At the ωB97M-V//ωB97X-D3(BJ) level, the gas-phase dissociative electron attachment e⁻ + MgMe2 → MgMe + CH3⁻ (remark: not checked against measurements) shows an Eth (thermochemical, 0 K) of 2.76 eV. According to B2GP-PLYP-D3(BJ)//ωB97X-D3(BJ), the gas-phase ion-pair formation e⁻ + TiHF2 → TiF2⁺ + H⁻ + e⁻ (remark: not checked against measurements) has an Eth (thermochemical, 0 K) of 10.06 eV. According to B2GP-PLYP-D3(BJ)//ωB97X-D3(BJ), the EI fragmentation InF(NH₂)₂ + e⁻ → [NH₂]⁺ + InF(NH₂) + 2e⁻ (gas phase) (remark: not checked against measurements) has an Eth (thermochemical, 0 K) of 14.02 eV. At the ωB97M-V//ωB97X-D3(BJ) level, the gas-phase dissociative ionization e⁻ + CH2SH → H2CS + H⁺ + 2 e⁻ (parent molecule: sulfanylmethyl radical) (remark: not checked against measurements) shows an Eth (thermochemical, 0 K) of 15.33 eV. According to CCSD(T)//ωB97X-D3(BJ), the gas-phase dissociative ionization e⁻ + NEt → H2CN + CH3⁺ + 2 e⁻ (parent molecule: ethylnitrene) (remark: not checked against measurements) has an Eth (thermochemical, 0 K) of 10.70 eV. According to B2GP-PLYP-D3(BJ)//ωB97X-D3(BJ), the gas-phase dissociative electron attachment e⁻ + V(OMe)4 → V(OMe)3 + OCH3⁻ (remark: not checked against measurements) has an Eth (thermochemical, 0 K) of 2.22 eV. At the PBE0-D3(BJ)//ωB97X-D3(BJ) level, the gas-phase electron-impact dissociative ionization YBr + e⁻ → Br⁺ + Y + 2e⁻ (remark: not checked against measurements; includes a large, rough spin-orbit shift; an atom's spin-orbit lowering may be too small) shows an Eth (thermochemical, 0 K) of 16.20 eV. At the PBE0-D3(BJ)//ωB97X-D3(BJ) level, electron-attachment-induced ligand dissociation of gaseous GeH₂(thf) into GeH₂⁻ and THF (thf: tetrahydrofuran) (remark: not checked against measurements) shows an Eth (thermochemical, 0 K) of -0.39 eV.